formula & system & method & remark & base-10 logarithm of the equilibrium fractional coverage of the intact adsorbate at 400 °C, without reactions \\
\hline
amorphous SiO2 with 4.1 OH per nm² & MoCl5 adsorbed on a full inhibitor layer of 1,3-diisopropylimidazol-2-ylidene (bound by IiPr + H* → C9H17N2*; 0.7 per nm²), 1.45 nm² cell, gas at 10 Pa & transition-state theory on rev-vdW-DF2//r2SCAN+rVV10 & not checked against measurements; one patch of a glass that a learned potential made; the slab has a lower form; with estimated vibrations & -0.4 \\